Relaxed structures from a DFT study of the Sb vacancy at the Al core of the 30° Shockley partial in AlSb (F-43m)

They can include metastable forms and reference structures, such as a clean host or a free molecule. Learned potentials proposed many of the starting structures, and made any amorphous part.

The defect in the dipole's cell (Al288Sb287, charge +3), relaxed in r2SCAN:
575
Lattice="23.3494 -21.4254 1.0394 22.1577 21.4254 -0.9375 0 0 17.4789" pbc="T T T"
Sb 13.604 10.237 -0.401
Al 16.144 11.114 -0.269
Al 31.291 11.141 -0.318
Sb 16.173 13.809 -0.253
Sb 18.726 6.686 -0.21
Sb 26.31 6.675 -0.165
Al 21.254 7.567 -0.172
Al 28.819 7.567 -0.221
Sb 21.223 10.242 -0.196
Sb 28.786 10.235 -0.235
Al 23.748 11.127 -0.187
Sb 23.747 13.802 -0.157
Al 18.717 14.687 -0.173
Al 26.267 14.693 -0.184
Sb 23.877 3.111 -0.075
Al 18.798 4.013 -0.132
Al 26.386 4.006 -0.095
Sb 18.782 17.374 -0.079
Sb 26.289 17.367 -0.107
Al 21.327 18.289 -0.053
Sb 14.115 -0.485 0.139
Sb 21.512 -0.443 0.075
Sb 29.249 -0.433 0.1
Al 24.027 0.442 0.07
Al 16.572 0.458 0.054
Al 21.653 -3.113 0.193
Al 14.139 -3.165 0.3
Al 29.295 -3.106 0.28
Sb 31.879 -7.591 0.423
Sb 34.351 -3.971 0.405
Al 11.68 -6.858 0.5
Al 34.41 -6.705 0.521
Sb 11.707 -4.23 0.506
Sb 9.133 -7.63 0.645
Al 36.953 -3.679 0.755
Al 6.636 -3.148 0.766
Sb 6.681 -0.456 0.925
Al 4.232 0.488 1.037
Sb 44.84 -0.453 1.172
Al 42.35 0.492 1.26
Sb 4.6 3.141 1.315
Al 7.173 4.006 1.392
Sb 7.231 6.685 1.495
Sb 37.642 6.819 1.637
Al 37.593 4.185 1.653
Al 9.784 7.532 1.704
Sb 12.436 3.072 1.826
Sb 35.142 3.222 1.825
Al 32.591 7.617 1.827
Sb 32.573 10.276 1.843
Al 12.335 11.14 1.762
Sb 14.907 6.678 1.869
Sb 17.423 10.247 1.928
Sb 10.426 -0.665 1.993
Al 14.965 3.999 1.956
Al 30.15 4.024 2.018
Sb 22.523 6.678 2.021
Sb 30.097 6.692 1.957
Al 17.441 7.564 1.96
Al 25.041 7.564 2.015
Sb 25.007 10.236 1.995
Al 19.957 11.128 1.985
Al 27.524 11.121 1.955
Sb 19.97 13.81 2.015
Sb 27.515 13.791 1.983
Al 22.501 14.7 2.036
Sb 20.078 3.119 2.075
Sb 27.661 3.11 2.093
Al 22.597 4.006 2.093
Sb 22.548 17.378 2.124
Al 25.076 18.284 2.105
Sb 25.35 -0.449 2.248
Al 27.868 0.443 2.225
Sb 17.738 -0.444 2.297
Sb 33.215 -0.378 2.295
Al 12.815 0.446 2.256
Al 20.246 0.452 2.254
Al 35.775 0.671 2.275
Sb 20.398 -18.266 2.396
Al 22.932 -17.37 2.353
Sb 22.992 -14.697 2.439
Sb 22.943 -4.001 2.383
Al 17.88 -3.115 2.407
Al 25.464 -3.119 2.394
Al 18.004 -13.76 2.496
Al 25.525 -13.811 2.45
Sb 17.987 -11.1 2.528
Sb 25.551 -11.132 2.483
Al 20.506 -10.223 2.481
Al 28.085 -10.25 2.534
Sb 20.479 -7.554 2.466
Sb 28.087 -7.564 2.508
Al 15.42 -6.695 2.549
Al 23 -6.673 2.453
Sb 15.378 -4.023 2.499
Sb 30.612 -3.98 2.498
Al 30.622 -6.675 2.593
Al 10.393 -3.278 2.616
Al 33.146 -3.062 2.609
Sb 33.156 -11.194 2.694
Al 12.932 -10.27 2.676
Sb 12.919 -7.613 2.71
Sb 35.692 -7.576 2.747
Al 7.868 -6.752 2.84
Al 38.229 -6.704 2.943
Sb 7.878 -4.089 2.9
Sb 38.273 -3.954 3.04
Al 8.147 0.457 2.995
Al 40.85 -3.088 3.108
Sb 3.052 -0.459 3.228
Sb 40.817 -0.392 3.292
Al 0.563 0.468 3.288
Al 38.274 0.614 3.364
Sb 8.495 3.08 3.561
Sb 38.793 3.213 3.789
Al 11.075 3.903 3.945
Sb 11.07 6.608 3.919
Al 36.377 7.637 3.861
Al 33.844 4.131 4.004
Sb 33.858 6.777 4.005
Al 13.605 7.54 4.031
Sb 13.604 10.24 3.972
Al 31.304 11.147 4.039
Al 28.823 7.579 4.142
Sb 28.793 10.247 4.13
Al 16.136 11.143 4.089
Sb 16.152 13.846 4.106
Sb 16.256 3.113 4.181
Sb 31.407 3.13 4.21
Al 18.79 4.002 4.24
Sb 18.721 6.678 4.159
Sb 26.316 6.679 4.198
Al 21.25 7.564 4.197
Sb 21.225 10.241 4.171
Al 23.75 11.13 4.182
Sb 23.758 13.808 4.209
Al 18.696 14.723 4.182
Al 26.281 14.7 4.182
Sb 23.878 3.113 4.286
Al 26.383 4.008 4.263
Sb 18.731 17.412 4.258
Sb 26.331 17.379 4.258
Al 21.281 18.299 4.302
Sb 29.148 -0.455 4.429
Sb 21.55 -0.447 4.425
Al 24.055 0.445 4.41
Al 16.411 0.45 4.449
Al 31.658 0.473 4.37
Sb 24.158 -18.284 4.531
Al 26.7 -17.382 4.547
Al 19.167 -17.346 4.598
Sb 26.773 -14.708 4.638
Al 21.741 -13.796 4.632
Sb 24.266 -7.565 4.646
Sb 19.155 -4.009 4.587
Sb 26.749 -4.01 4.6
Al 21.666 -3.117 4.557
Al 29.277 -3.126 4.648
Sb 13.88 -0.466 4.563
Sb 19.214 -14.679 4.673
Al 29.315 -13.832 4.709
Sb 21.754 -11.123 4.665
Sb 29.349 -11.148 4.732
Al 16.722 -10.237 4.728
Al 24.281 -10.241 4.665
Sb 16.698 -7.572 4.718
Al 19.212 -6.679 4.653
Al 26.795 -6.688 4.678
Al 14.097 -3.134 4.673
Sb 14.212 -11.14 4.828
Sb 31.897 -7.578 4.804
Sb 34.445 -3.964 4.834
Al 31.888 -10.276 4.855
Al 11.621 -6.685 4.876
Al 34.429 -6.674 4.917
Sb 11.587 -3.99 4.888
Sb 9.127 -7.613 5.009
Al 6.702 -3.155 5.13
Sb 6.954 -0.472 5.234
Al 36.972 -3.114 5.258
Al 4.425 0.456 5.365
Sb 44.697 -0.439 5.498
Al 42.176 0.484 5.535
Sb 37.276 -0.439 5.649
Sb 4.63 3.126 5.673
Al 7.19 3.998 5.741
Sb 7.241 6.68 5.852
Al 37.609 4.156 6.003
Sb 37.618 6.799 6.045
Al 9.789 7.534 6.067
Al 12.335 11.146 6.136
Al 35.029 0.744 6.226
Sb 12.399 3.046 6.219
Sb 35.087 3.342 6.223
Sb 14.897 6.66 6.243
Al 32.578 7.629 6.208
Sb 32.567 10.285 6.209
Al 14.946 3.975 6.334
Sb 30.086 6.697 6.323
Al 17.433 7.562 6.323
Sb 17.417 10.249 6.282
Al 19.951 11.135 6.344
Al 27.524 11.116 6.325
Sb 20.085 3.117 6.439
Al 30.124 4.031 6.389
Sb 22.527 6.675 6.387
Al 25.044 7.561 6.382
Sb 25.008 10.232 6.362
Sb 19.963 13.819 6.361
Sb 27.51 13.784 6.356
Al 22.496 14.707 6.392
Al 25.074 18.293 6.449
Sb 27.639 3.111 6.457
Al 22.603 4.004 6.459
Sb 22.544 17.387 6.463
Sb 17.766 -0.451 6.598
Sb 25.308 -0.455 6.613
Al 20.267 0.45 6.584
Al 27.812 0.444 6.587
Al 22.902 -17.38 6.72
Sb 32.784 -0.472 6.673
Sb 20.365 -18.285 6.761
Sb 22.978 -14.706 6.808
Al 25.51 -13.814 6.821
Sb 20.471 -7.56 6.843
Al 22.992 -6.679 6.826
Sb 15.379 -4.029 6.84
Sb 22.932 -4.007 6.757
Al 17.881 -3.12 6.76
Al 25.451 -3.125 6.764
Al 12.668 0.428 6.807
Al 17.982 -13.77 6.879
Sb 17.978 -11.107 6.909
Sb 25.539 -11.138 6.853
Al 28.073 -10.263 6.907
Al 20.498 -10.229 6.856
Sb 28.067 -7.582 6.88
Al 15.425 -6.7 6.904
Sb 30.561 -4.018 6.877
Al 12.931 -10.275 7.012
Sb 12.921 -7.618 7.004
Al 30.599 -6.703 6.967
Al 33.096 -3.139 6.968
Sb 33.158 -11.193 7.062
Sb 35.703 -7.578 7.128
Al 7.864 -6.763 7.217
Al 10.37 -3.276 7.191
Al 38.237 -6.695 7.335
Sb 7.859 -4.104 7.304
Sb 38.287 -3.999 7.429
Al 40.848 -3.122 7.51
Sb 3.063 -0.445 7.499
Al 7.996 0.484 7.545
Al 0.554 0.469 7.563
Sb 10.366 -0.66 7.805
Sb 40.988 -0.44 7.758
Al 38.506 0.525 7.949
Sb 8.458 3.11 7.95
Sb 38.777 3.18 8.158
Al 11.052 3.918 8.325
Sb 11.06 6.617 8.29
Al 36.351 7.661 8.252
Sb 13.607 10.235 8.34
Al 33.8 4.144 8.445
Sb 33.835 6.792 8.389
Al 13.601 7.539 8.401
Al 31.291 11.141 8.409
Sb 16.279 3.113 8.548
Sb 18.729 6.685 8.521
Al 28.817 7.568 8.52
Sb 21.223 10.244 8.533
Sb 28.786 10.235 8.502
Al 16.145 11.124 8.459
Al 23.748 11.128 8.548
Sb 16.174 13.813 8.469
Al 26.265 14.693 8.549
Sb 31.358 3.151 8.585
Al 18.803 4.012 8.604
Al 26.378 4.003 8.644
Sb 26.308 6.673 8.57
Al 21.256 7.567 8.563
Sb 23.745 13.805 8.571
Al 18.713 14.7 8.554
Sb 18.778 17.381 8.629
Sb 26.285 17.368 8.621
Sb 23.871 3.109 8.66
Al 21.319 18.289 8.671
Sb 29.02 -0.466 8.81
Sb 21.508 -0.445 8.803
Al 24.021 0.44 8.788
Al 16.578 0.457 8.794
Al 31.475 0.496 8.793
Sb 24.157 -18.288 8.882
Al 26.702 -17.39 8.898
Al 21.65 -3.116 8.928
Sb 14.119 -0.485 8.88
Al 19.145 -17.364 8.968
Sb 19.209 -14.694 9.046
Sb 26.775 -14.715 8.996
Al 21.733 -13.806 9.003
Sb 21.75 -11.134 9.035
Al 24.275 -10.25 9.036
Sb 24.257 -7.576 9.017
Al 19.198 -6.675 9.026
Al 26.782 -6.698 9.049
Sb 19.136 -4.003 8.959
Sb 26.725 -4.023 8.972
Al 14.141 -3.165 9.039
Al 29.244 -3.133 9.025
Al 29.32 -13.845 9.071
Sb 29.35 -11.16 9.099
Al 16.708 -10.231 9.103
Sb 16.681 -7.563 9.093
Sb 14.187 -11.104 9.206
Al 31.888 -10.28 9.223
Sb 31.897 -7.582 9.174
Al 11.681 -6.859 9.239
Sb 11.708 -4.231 9.246
Sb 34.456 -3.946 9.199
Al 34.427 -6.656 9.278
Sb 9.133 -7.63 9.377
Al 6.633 -3.15 9.499
Al 37.006 -3.068 9.619
Sb 6.675 -0.458 9.649
Al 4.224 0.488 9.75
Sb 44.854 -0.453 9.868
Al 42.361 0.471 9.918
Sb 4.598 3.14 10.047
Sb 37.143 -0.398 10.078
Al 7.17 4.004 10.128
Sb 7.23 6.683 10.233
Al 37.561 4.117 10.372
Sb 37.618 6.769 10.404
Al 9.783 7.53 10.443
Al 12.336 11.141 10.501
Sb 12.437 3.07 10.565
Sb 35.061 3.283 10.582
Sb 14.909 6.673 10.608
Al 32.563 7.659 10.582
Sb 32.56 10.309 10.585
Sb 10.42 -0.665 10.729
Al 14.967 3.996 10.694
Sb 30.082 6.698 10.704
Al 17.445 7.557 10.692
Sb 17.429 10.236 10.651
Sb 25.007 10.235 10.733
Al 19.96 11.124 10.717
Al 27.524 11.121 10.696
Sb 19.976 13.804 10.737
Sb 27.512 13.791 10.72
Sb 20.082 3.119 10.815
Sb 27.64 3.114 10.841
Al 22.602 4.003 10.836
Al 30.13 4.029 10.794
Sb 22.526 6.677 10.76
Al 25.045 7.561 10.757
Al 22.504 14.697 10.769
Sb 22.553 17.375 10.847
Al 25.079 18.283 10.836
Sb 32.718 -0.458 10.945
Sb 25.281 -0.459 10.995
Sb 17.749 -0.443 11.038
Al 12.812 0.444 10.994
Al 27.772 0.445 10.988
Al 20.26 0.452 10.996
Sb 20.39 -18.285 11.121
Al 22.917 -17.379 11.083
Sb 22.922 -4.012 11.124
Al 17.883 -3.114 11.148
Al 25.439 -3.128 11.137
Sb 22.986 -14.707 11.174
Al 17.973 -13.781 11.244
Al 25.518 -13.822 11.187
Sb 25.539 -11.146 11.222
Al 20.494 -10.235 11.223
Sb 20.467 -7.566 11.207
Sb 28.061 -7.59 11.247
Al 22.986 -6.683 11.194
Sb 15.38 -4.019 11.24
Sb 30.545 -4.027 11.241
Sb 17.975 -11.117 11.273
Al 28.072 -10.269 11.272
Al 15.421 -6.691 11.291
Al 30.589 -6.707 11.329
Al 33.058 -3.091 11.287
Sb 33.158 -11.196 11.432
Al 12.93 -10.264 11.425
Al 10.389 -3.278 11.354
Al 35.026 0.741 11.361
Sb 12.919 -7.606 11.453
Sb 35.71 -7.582 11.483
Al 7.867 -6.755 11.577
Sb 7.874 -4.091 11.636
Al 38.254 -6.724 11.683
Al 8.136 0.455 11.729
Sb 38.331 -4.036 11.752
Al 40.887 -3.143 11.864
Sb 3.071 -0.46 11.95
Al 0.589 0.47 11.99
Sb 41.126 -0.471 12.092
Al 38.644 0.429 12.196
Sb 8.491 3.076 12.298
Sb 38.798 3.117 12.491
Al 36.362 7.636 12.607
Al 11.072 3.898 12.682
Sb 11.067 6.602 12.657
Sb 13.606 10.227 12.708
Al 33.852 4.207 12.775
Sb 33.827 6.839 12.757
Al 13.603 7.53 12.769
Al 16.149 11.097 12.826
Al 31.299 11.154 12.792
Sb 16.185 13.782 12.821
Sb 16.258 3.113 12.921
Sb 18.722 6.678 12.898
Sb 26.316 6.678 12.946
Al 21.252 7.562 12.937
Al 28.824 7.58 12.896
Sb 21.225 10.24 12.909
Sb 28.791 10.249 12.876
Al 23.75 11.129 12.921
Sb 23.757 13.808 12.948
Al 18.72 14.677 12.927
Al 26.281 14.701 12.922
Sb 23.88 3.114 13.037
Sb 31.423 3.119 12.951
Al 18.792 4.002 12.981
Al 26.386 4.006 13.024
Sb 18.782 17.359 12.999
Sb 26.328 17.38 12.997
Al 21.319 18.276 13.048
Al 31.503 0.431 13.148
Sb 29.02 -0.461 13.2
Sb 21.553 -0.445 13.183
Al 24.058 0.446 13.187
Al 16.415 0.45 13.188
Sb 24.159 -18.284 13.259
Al 19.147 -17.376 13.322
Al 26.7 -17.384 13.281
Sb 19.154 -4.008 13.331
Sb 26.72 -4.025 13.342
Al 21.665 -3.116 13.304
Sb 13.881 -0.465 13.302
Sb 19.214 -14.704 13.407
Sb 26.776 -14.709 13.375
Al 21.736 -13.809 13.367
Al 29.317 -13.832 13.447
Sb 21.748 -11.135 13.404
Al 24.273 -10.251 13.403
Sb 24.253 -7.576 13.387
Al 19.212 -6.678 13.395
Al 26.779 -6.699 13.417
Al 14.096 -3.132 13.413
Al 29.236 -3.126 13.386
Sb 29.351 -11.148 13.47
Al 16.721 -10.235 13.469
Sb 16.698 -7.57 13.46
Sb 31.904 -7.575 13.533
Sb 34.466 -3.934 13.514
Sb 14.214 -11.14 13.572
Al 31.891 -10.273 13.59
Al 11.618 -6.678 13.617
Al 34.435 -6.649 13.624
Sb 11.584 -3.985 13.628
Sb 9.123 -7.606 13.754
Al 6.699 -3.157 13.869
Al 37.043 -3.155 13.919
Sb 6.95 -0.473 13.975
Al 35.081 0.75 13.982
Al 4.419 0.456 14.107
Sb 44.852 -0.467 14.26
Al 42.384 0.471 14.279
Sb 37.375 -0.51 14.406
Sb 4.627 3.126 14.412
Al 7.188 3.995 14.48
Sb 7.239 6.678 14.591
Al 37.6 4.114 14.686
Sb 37.638 6.767 14.766
Al 9.788 7.529 14.805
Sb 35.123 3.252 14.891
Al 12.334 11.137 14.866
Sb 12.396 3.045 14.958
Sb 14.896 6.657 14.983
Al 32.579 7.638 14.972
Sb 17.42 10.236 15.033
Sb 32.566 10.293 14.967
Al 14.944 3.973 15.073
Al 30.157 4.017 15.121
Sb 22.525 6.678 15.131
Sb 30.093 6.689 15.074
Al 17.434 7.552 15.068
Al 25.043 7.563 15.126
Sb 25.006 10.234 15.105
Al 19.956 11.12 15.092
Al 27.522 11.119 15.069
Sb 19.974 13.802 15.118
Sb 27.508 13.787 15.099
Al 22.504 14.697 15.142
Sb 20.084 3.12 15.184
Sb 27.663 3.111 15.216
Al 22.602 4.006 15.206
Sb 22.556 17.377 15.222
Al 25.084 18.29 15.2
Sb 17.766 -0.449 15.342
Sb 32.983 -0.383 15.276
Al 20.266 0.452 15.335
Sb 25.333 -0.448 15.401
Al 27.847 0.445 15.406
Sb 20.39 -18.285 15.488
Al 22.92 -17.375 15.458
Sb 22.988 -14.703 15.543
Sb 22.936 -4.004 15.503
Al 17.881 -3.119 15.502
Al 25.456 -3.12 15.515
Al 12.664 0.428 15.546
Al 17.989 -13.776 15.604
Al 25.518 -13.81 15.559
Sb 17.982 -11.112 15.645
Sb 25.544 -11.134 15.591
Al 28.078 -10.256 15.643
Al 20.501 -10.23 15.595
Sb 20.474 -7.56 15.584
Sb 28.074 -7.575 15.614
Al 15.425 -6.697 15.643
Al 22.995 -6.677 15.568
Sb 15.379 -4.027 15.579
Sb 30.572 -4.001 15.593
Al 33.081 -3.045 15.585
Al 12.929 -10.267 15.749
Sb 12.92 -7.611 15.743
Al 30.605 -6.688 15.686
Sb 33.157 -11.198 15.798
Sb 35.701 -7.583 15.843
Al 10.367 -3.274 15.932
Al 7.862 -6.762 15.963
Al 38.266 -6.8 16.042
Sb 7.856 -4.103 16.047
Sb 38.36 -4.095 16.068
Al 40.914 -3.184 16.242
Al 38.904 0.636 16.199
Sb 3.091 -0.45 16.267
Al 7.99 0.483 16.289
Al 0.593 0.469 16.355
Sb 10.362 -0.659 16.547
Sb 41.203 -0.509 16.503
Sb 8.455 3.11 16.69
Sb 38.792 3.185 16.891
Sb 11.059 6.617 17.03
Al 36.364 7.662 16.954
Al 11.051 3.917 17.065
Al 33.883 4.072 17.105
Sb 33.873 6.737 17.12
Al 13.599 7.539 17.14
Sb 16.275 3.114 17.288
Sb 31.427 3.136 17.322
Al 31.792 0.496 17.514
Sb 24.165 -18.284 17.629
Al 26.709 -17.388 17.642
Al 19.179 -17.365 17.701
Sb 26.777 -14.712 17.738
Al 21.747 -13.802 17.739
Sb 19.139 -4.001 17.7
Sb 26.766 -3.999 17.712
Sb 19.222 -14.693 17.775
Al 29.321 -13.845 17.812
Sb 29.347 -11.159 17.838
Sb 21.76 -11.127 17.774
Al 16.712 -10.229 17.835
Al 24.286 -10.239 17.775
Sb 16.683 -7.562 17.83
Sb 24.275 -7.563 17.757
Al 19.2 -6.672 17.765
Al 26.804 -6.678 17.787
Sb 14.192 -11.104 17.933
Al 31.886 -10.29 17.96
